compound; case; method; remark; core-level Si 2p binding-energy shift (relative to the same atom without the defect) [eV]
Al0.25Ga0.75N capped with Si3N4 on its polar surfaces; "Si atom (bonded to 3 N at 1.86 to 2.04 Å; 0.0 Å from the defect's centre; 1.0 Å into the amorphous Si3N4 from the interface at the N face (000-1) of Al0.25Ga0.75N) at a Si dangling bond (backed by three N) (charge -1; 1.0 Å into the amorphous Si3N4 from the interface at the N face (000-1) of Al0.25Ga0.75N) in a stack"; HSE06 ΔSCF; "atoms' shifts narrowly missed their lab check; one small model of the interface; the frozen core made Si's shifts 12% too large in test molecules"; -1.74